Calculated properties

Mg1 N2 Ti1 in I4_1/amd, No. 141 by r2SCAN -> electron effective mass for density of states calculations 0.49 m_0, conduction band effective density of states N_c at 300 K 8.6e+18 cm⁻³, E_CB2 − E_CB1 1.40 eV, hole eff. mass 0.54 m_0, m*_DOS,h 0.72 m_0, effective density of states for holes at T = 300 K 1.5e+19 cm⁻³
Br2 Cl1 Cu2 Rb1 in Cmcm, No. 63 by r²SCAN+rVV10 -> electron effective mass for density of states calculations 0.36 m_0, conduction band effective density of states N_c at 300 K 5.4e+18 cm⁻³, E_CB2 − E_CB1 1.40 eV, hole eff. mass 13 m_0, m*_DOS,h 8.8 m_0, effective density of states for holes at T = 300 K 6.5e+20 cm⁻³
Cs1 In1 K2 P2 in Ibam, No. 72 by r²SCAN+rVV10 -> electron effective mass for density of states calculations 0.22 m_0, conduction band effective density of states N_c at 300 K 2.6e+18 cm⁻³, E_CB2 − E_CB1 1.33 eV, hole eff. mass 2.5 m_0, m*_DOS,h 3.4 m_0, effective density of states for holes at T = 300 K 1.6e+20 cm⁻³
Co1 O8 P2 Ti1 in P1, No. 1 by r²SCAN+U -> electron effective mass for density of states calculations 11 m_0, conduction band effective density of states N_c at 300 K 9.1e+20 cm⁻³, spacing of the two lowest conduction bands in the spin channel of the CBM 0.10 eV, separation between E_c↑ and E_c↓ 0.00 eV, m*_DOS,h 13 m_0, effective density of states for holes at T = 300 K 1.2e+21 cm⁻³
Cd1 O24 P6 Zr4 in R-3, No. 148 by r2SCAN -> electron effective mass for density of states calculations 22 m_0, conduction band effective density of states N_c at 300 K 2.5e+21 cm⁻³, E_CB2 − E_CB1 0.31 eV, hole eff. mass 3.1 m_0, m*_DOS,h 3.7 m_0, effective density of states for holes at T = 300 K 1.8e+20 cm⁻³
Fe1 Ni1 S4 in P2_1/c, No. 14 by r2SCAN -> electron effective mass for density of states calculations 1.5 m_0, conduction band effective density of states N_c at 300 K 4.5e+19 cm⁻³, spacing of the two lowest conduction bands in the spin channel of the CBM 0.11 eV, hole eff. mass 1.4 m_0, m*_DOS,h 1.9 m_0, effective density of states for holes at T = 300 K 6.8e+19 cm⁻³
Bi1 Se3 Sr1 in C2/m, No. 12 by r²SCAN+rVV10 -> electron effective mass for density of states calculations 1.7 m_0, conduction band effective density of states N_c at 300 K 5.4e+19 cm⁻³, E_CB2 − E_CB1 0.25 eV, hole eff. mass 0.36 m_0, m*_DOS,h 1.5 m_0, effective density of states for holes at T = 300 K 4.6e+19 cm⁻³
Bi2 Br1 O4 Tb1 in P4/mmm, No. 123 by r2SCAN -> electron effective mass for density of states calculations 0.28 m_0, conduction band effective density of states N_c at 300 K 3.8e+18 cm⁻³, E_CB2 − E_CB1 2.04 eV, hole eff. mass 1.0 m_0, m*_DOS,h 1.9 m_0, effective density of states for holes at T = 300 K 6.7e+19 cm⁻³
stannite Cu2HgGeS4 in I-42m, No. 121 by r2SCAN -> electron effective mass for density of states calculations 0.091 m_0, conduction band effective density of states N_c at 300 K 6.9e+17 cm⁻³, E_CB2 − E_CB1 1.95 eV, hole eff. mass 0.84 m_0, m*_DOS,h 1.5 m_0, effective density of states for holes at T = 300 K 4.4e+19 cm⁻³
C7H4N2O2 in P2_12_12_1, No. 19 by r²SCAN+rVV10 -> electron effective mass for density of states calculations 6.8 m_0, conduction band effective density of states N_c at 300 K 4.4e+20 cm⁻³, E_CB2 − E_CB1 0.00 eV, hole eff. mass 7.4 m_0, m*_DOS,h 14 m_0, effective density of states for holes at T = 300 K 1.3e+21 cm⁻³
K3 Pa1 S8 Y3 in R-3m, No. 166 by r²SCAN+rVV10 -> electron effective mass for density of states calculations 0.53 m_0, conduction band effective density of states N_c at 300 K 9.6e+18 cm⁻³, spacing of the two lowest conduction bands in the spin channel of the CBM 0.14 eV, separation between E_c↑ and E_c↓ 0.09 eV, m*_DOS,h 11 m_0, effective density of states for holes at T = 300 K 8.8e+20 cm⁻³
Ge1 O3 Pb1 in Pm-3m, No. 221 by r2SCAN -> electron effective mass for density of states calculations 0.18 m_0, conduction band effective density of states N_c at 300 K 1.8e+18 cm⁻³, hole eff. mass 0.62 m_0, m*_DOS,h 2.2 m_0, effective density of states for holes at T = 300 K 8.3e+19 cm⁻³, ΔE(VB1–VB2) 1.29 eV